Calculated properties

According to HSE06, a Mg–Ca defect pair (Mg_Ga–Ca_Ga) in hexagonal GaN (charge -1, spin 1/2, about Cs symmetry, nucleus: Ga with 4 N at 1.90 to 1.97 Å, 3.43 Å from the atom with the most spin, mean of 2 alike) (remark: the isotropic part lacks core polarization) has a ⁶⁹Ga isotropic hyperfine coupling of -3.09 MHz and a b(⁶⁹Ga) (axial hf term, A∥ = a + 2b) of 0.43 MHz.